Task: estimate the GGA-PBEsol result for ordered SrMnSn0.25Ge0.75 (I4mm) (remark: not the ground state; doubtful: the cell and its end members may not have kept one structure).
Answer: mixing energy relative to SrMnSn and SrMnGe in the P4/nmm structure 44.61 meV per atom